Formula; Symmetry; System; Method; Remark; Result
Cd6SSe2Te3; Cm; Ga_Cd center (site 5 of 6), 1 of 18 replaced; PBEsol; doubtful; substitution energy E_sub 0.83 eV
HgCd2Te3(010) slab; Imm2; 20.7-Å-thick slab; SevenNet-l3i5 (machine-learned potential); -; surface energy σ 0.17 J/m²
dehydroxylated pyrophyllite (Al2Si4O11); -; nanosheet, 2 layers thick; r2SCAN+rVV10; -; IP 7.27 eV
Bi2Pt3Se2; I213; -; HSE06; -; DOS near EF (about ±0.4 eV) 0.190 states/eV per atom